DFT results

* GeBi2Sb2Te7 in P3m1, (0001)-plane biaxial strain: +1%: rev-vdW-DF2 (remark: doubtful: the gap is so narrow that the bands may be inverted) electron effective mass 0.11 m₀
* Si2GeO6 in C222: GLLB-SC electron effective mass 0.60 m₀
* HfWO5 in Pmc21, on the lattice of TiWO5: DFT-LDA electron effective mass 0.92 m₀
* ZnGeCl6 in R-3, keeping the ZnSnCl6 lattice: r²SCAN+D3(BJ) electron effective mass 0.61 m₀
* SnTi2Sr3O9 in P4/mmm: DFT (PBEsol) electron effective mass 0.61 m₀
* Ta2LiRbO6 in R3m: DFT (PBEsol) electron effective mass 0.58 m₀
* Sn2Cs2Cl3I3 in P-4m2: DFT (PBEsol) (remark: doubtful: the gap is so narrow that the bands may be inverted) electron effective mass 0.08 m₀
* Zn2CdMgSi2O8 in C2, ε_biax = -1.5% in the (010) plane, all other strains zero: r2SCAN meta-GGA electron effective mass 0.37 m₀
* CrAgCs2Cl6 in P-3m1: r2SCAN meta-GGA (remark: doubtful) electron effective mass 2.52 m₀
* AlGaScN3 in P3m1, under +3.6% shear between [1-100] and [11-20]: DFT-LDA electron effective mass 0.44 m₀
* In4AsP3 in Cc: DFT (PBE) (remark: doubtful: the gap is so narrow that the bands may be inverted) electron effective mass 0.02 m₀
* LiCH3O3 in Pna21: r²SCAN+D3(BJ) electron effective mass 2.88 m₀
* GaScYN3 in Imm2: BLYP electron effective mass 0.42 m₀
* HfBaO2S in P4mm: DFT (PBE) electron effective mass 0.57 m₀
* Ga3Y2N5 in R-3m: DFT-LDA electron effective mass 0.33 m₀
* Mg2GeHfO6 in R3: mBJ electron effective mass 0.61 m₀
* VLiK2S4 in Fddd, (001)-plane biaxial strain: +1%: DFT (PBEsol) electron effective mass 1.61 m₀
* CsRb3Cl3I in Pm-3m: DFT-LDA electron effective mass 0.37 m₀
* tetragonal TiBaO3 in P4mm, (110)-plane biaxial strain: +1.2%: DFT (PBEsol) electron effective mass 0.64 m₀ [measured: unstrained TiBaO3 (P4mm): electron mass = 6.5 m_e]
* AlGaN2 in Cm: DFT (PBE) electron effective mass 0.24 m₀
* AgRb5Te3 in P-62m: GLLB-SC electron effective mass 0.37 m₀
* Al2ScIn3N6 in P31m, [11-20] axis strained uniaxially by -2.4%: DFT (PBE) electron effective mass 0.19 m₀
* InScY2N4 in R3m: DFT (PBEsol) electron effective mass 0.37 m₀
* ZrOS in P3m1: r2SCAN meta-GGA electron effective mass 1.22 m₀